Simulation summary

compound & symmetry & system & theory & result \\
\hline
Zr4MoZn3 & P4/mmm & - & DFT-r2SCAN & net magnetization 0.0 μ_B/atom \\
CuZr3(P2O7)4 & P1 & - & PBE0 & calculated minimum direct energy gap 2.22 eV; crystal density 2.99 g/cm^3; energy relative to competing phases 106 meV per atom \\
In3GaO6 & R-3 & - & DFT-r2SCAN & enthalpy of formation -1.9 eV atom⁻¹ \\
antiperovskite Mn$_3$InN & Pm-3m & (110) surface & DFT-r2SCAN & γ$_{surf}$ 1.3 J m-2 \\
VCo$_2$Ni & R-3m & - & DFT-r2SCAN & largest atom-resolved magnetic moment 1.13 Bohr magnetons; saturation magnetic polarisation J$_s$ 0.30 T; modulus of the electron spin polarization P(E$_F$) 37 % \\
Hf$_2$Sb$_2$H & P-4m2 & (001) surface, slab: large & BEEF-vdW, on RPBE's structures & energy of adsorption E$_{ad}$ of oxygen at the BEEF-vdW level 0.65 eV \\
NaAg$_4$Zn$_7$In$_4$Te$_{16}$ & I-4 & - & HSEsol & enthalpy of formation -0.4 eV atom⁻¹ \\
BaMg6Ge2 & P4/mmm & compare: mixture & RPBE against the same mixture relaxed again & RPBE formation energy with respect to the mixture of competing phases 26 meV per atom \\
Sc$_2$Co$_5$B$_4$ & Fmmm & (021) surface, spin-restricted & DFT-r2SCAN & γ$_{surf}$ 2.6 J m-2 \\
Pd$_8$Sn$_2$As & P4/mmm & - & DFT-r2SCAN & B$_0$ 164 GPa \\
BiSbTe3 & P2/m & - & DFT-HSE06 & calculated minimum direct energy gap 0.64 eV; bandgap calculated with spin–orbit coupling (SOC) 0.14 eV \\
PbMg$_8$Hg$_3$S$_{12}$ & P1 & - & DFT-r2SCAN & r2SCAN high-frequency relative permittivity 4.90 \\
Pu$_3$O$_4$Te & P4/mmm & - & DFT-r2SCAN & volume per atom 18 Å³/atom \\
Ni$_{20}$Zn$_3$B$_6$ & Fm-3m & (111) surface & RPBE & RPBE-calculated hydrogen adsorption energy ΔE_H* -0.49 eV \\
Ca2CeO4 & Pbam & - & DFT-HSE06 & calculated minimum direct energy gap 4.28 eV; bandgap calculated with spin–orbit coupling (SOC) 4.10 eV; crystal density 4.67 g/cm^3; energy relative to competing phases 27 meV per atom \\
chalcopyrite BeGeAs$_2$ & - & carriers: holes & a model fitted to full electron-phonon transport (PBEsol, on bands fitted to HSE06's, with spin-orbit coupling) & optimal orientation-averaged p-type S²σ from a model fitted to full e-ph matrix elements 34 μW/(cm K²) \\